TiS$_2$ (titanium disulfide), atomically thin sheet
functional: PET-OMat-S (machine-learned potential)
lowest optical phonon frequency at Γ (imaginary shown as negative): 54.34 cm⁻¹

rhombohedral ordered Ge$_{0.2}$Sn$_{0.8}$C (R3m)
functional: rev-vdW-DF2
electronic density of states near the Fermi level (within about 0.2 eV): 0.366 states/eV per atom

trigonal ordered In$_{0.5}$Ga$_{0.5}$N (P3m1), biaxially strained by +2% in the (10$\bar{1}$0) plane
functional: GGA-PBEsol
atomic volume: 14 A^3/atom

In2Ga2Se3Te (P3m1)
functional: PET-OMAD-S+D3(BJ) (machine-learned potential)
remark: without LO-TO splitting
highest Γ-point phonon frequency: 263 cm⁻¹

VSSe (P-6m2)
functional: PBE+D3(BJ)
electronic density of states near the Fermi level (within about 0.2 eV): 0.492 states/eV per atom
degree of spin polarisation around E$_F$: -26.87 %
max. atomic spin moment m$_s$: 0.754 Bohr magnetons

trigonal WVS2Se2 (#156), at 1.5 GPa
functional: r2SCAN+rVV10
electronic density of states near the Fermi level (within about 0.2 eV): 0.127 states/eV per atom
degree of spin polarisation around E$_F$: -64.91 %
max. atomic spin moment m$_s$: 0.970 Bohr magnetons

tetragonal Sr2RuSnO6 (#87), -1% (100) biaxial strain
functional: GGA-PBE
remark: not the ground state
electronic density of states near the Fermi level (within about 0.2 eV): 0.400 states/eV per atom
degree of spin polarisation around E$_F$: -99.82 %
max. atomic spin moment m$_s$: 1.410 Bohr magnetons
E(ε) − E(0): 2.220 meV per atom
avg. in-plane stress (+ = tension): -2.665 GPa

HfZr2NbO8 (Cm)
functional: r²SCAN
ΔE$_f$: -3.5 eV/atom